First-principles data

r²SCAN gives a Zn atom (bonded to 4 O; 2.88 Å from the defect) at interstitial H (charge -1; as H on metal; nearest metals Zn at 1.7 Å, Zn at 1.7 Å, Zn at 2.9 Å, In at 2.9 Å and Zn at 3.1 Å) in a-InZnO (In:Zn = 1:3) (remark: such values missed their lab check; a learned potential made the glass; usually not the lowest form at this charge) a ⁶⁷Zn C_Q of -19.7 MHz and a η (EFG) of 0.67.
r²SCAN predicts that a Zn atom (bonded to 4 O and 1 H; to 4 O without the defect; 2.02 Å from the defect) at interstitial H (charge -1; as H on metal; nearest metals Ga at 1.6 Å, Zn at 2.0 Å, Ga at 2.6 Å, Zn at 3.1 Å and In at 3.2 Å) in low-density a-InGaZnO4 model with ρ = 5.53 g·cm⁻³ (remark: such values missed their lab check; a learned potential made the glass; usually not the lowest form at this charge) has a ⁶⁷Zn C_Q of -22.9 MHz and a η (EFG) of 0.21.
r2SCAN with semicore states gives a Zn atom (bonded to 4 O at 1.91 to 2.23 Å) in amorphous In-Ga-Zn oxide (In:Ga:Zn = 1:1:4) (defect-free, quenched sample 4) (remark: such values missed their lab check; a learned potential made the glass) a ⁶⁷Zn C_Q of 30.4 MHz.
r2SCAN with semicore states gives a Zn atom (bonded to 5 O at 1.93 to 2.15 Å) in non-crystalline In–Ga–Zn oxide with [In]:[Ga]:[Zn] = 1:1:2 (melt-quench model no. 6, without defects) (remark: such values missed their lab check; a learned potential made the glass) a ⁶⁷Zn C_Q of -10.6 MHz.
HSE06 on r2SCAN geometries predicts that a Zn atom (bonded to 3 O; to 4 O without the defect; 3.93 Å from the defect) at interstitial H (charge -1; as a hydroxyl; nearest metals Zn at 2.4 Å, In at 2.4 Å, In at 2.8 Å, Zn at 3.0 Å and In at 3.0 Å) in a-InZnO (In:Zn = 1:2) (remark: such values missed their lab check; a learned potential made the glass; it may ionize in a larger cell; metals trap two of the electrons, and in HSE06 such forms are almost never as stable as charge +1) has a ⁶⁷Zn C_Q of 10.4 MHz.
LAK on r2SCAN geometries gives a Zn atom (bonded to 4 O; 3.76 Å from the defect) at an O vacancy holding one H (charge +1; as H on metal; the missing O was bonded to 3 In; nearest metals In at 2.0 Å, In at 2.3 Å, In at 2.5 Å, Zn at 3.6 Å and In at 3.7 Å) in non-crystalline In–Ga–Zn oxide with [In]:[Ga]:[Zn] = 3:1:2 (remark: such values missed their lab check; a learned potential made the glass) a ⁶⁷Zn C_Q of 26.5 MHz.
LAK on r2SCAN geometries gives a Zn atom (bonded to 4 O; 3.84 Å from the defect) at interstitial H (charge -1; as a hydroxyl; nearest metals Ga at 2.4 Å, Zn at 2.6 Å, In at 3.0 Å, Ga at 3.1 Å and Zn at 3.3 Å) in amorphous In-Ga-Zn oxide (In:Ga:Zn = 1:3:2) (remark: such values missed their lab check; a learned potential made the glass; metals trap two of the electrons, and in HSE06 such forms are almost never as stable as charge +1; includes a lasting rearrangement of the glass) a ⁶⁷Zn C_Q of 21.4 MHz.